Computed values

crystal & system & method & remark & result \\
\hline
amorphous In-Ga-Zn-O (In:Ga:Zn = 4:1:1) & O atom (neighbours Ga at 1.83 Å (which has 4 O), Ga at 2.07 Å (5 O), In at 2.26 Å (6 O), In at 2.45 Å (6 O)), quenched, defect-free, sample ID 6, 1 eV broadening applied, energy calibrant: measured ZnO peak & LAK with a full core hole on r2SCAN geometries & not checked against measurements; a learned potential made the glass & peak cross-section of the O K-edge absorption (1st of 4 peaks) 1.02 Mb; peak cross-section of the O K-edge absorption (2nd of 4 peaks) 1.12 Mb; peak cross-section of the O K-edge absorption (3rd of 4 peaks) 0.74 Mb; peak cross-section of the O K-edge absorption (4th of 4 peaks) 0.56 Mb \\
amorphous In-Ga-Zn-O (In:Ga:Zn = 4:2:3) & O atom (neighbours In at 2.06 Å (which has 5 O), In at 2.15 Å (6 O), In at 2.25 Å (5 O)), quenched, defect-free, sample ID 6, 1 eV broadening applied, energy calibrant: measured ZnO peak & r2SCAN with a full core hole & not checked against measurements; a learned potential made the glass & peak cross-section of the O K-edge absorption (1st of 5 peaks) 1.04 Mb; peak cross-section of the O K-edge absorption (2nd of 5 peaks) 0.68 Mb; peak cross-section of the O K-edge absorption (3rd of 5 peaks) 0.42 Mb; peak cross-section of the O K-edge absorption (4th of 5 peaks) 0.41 Mb; peak cross-section of the O K-edge absorption (5th of 5 peaks) 0.43 Mb \\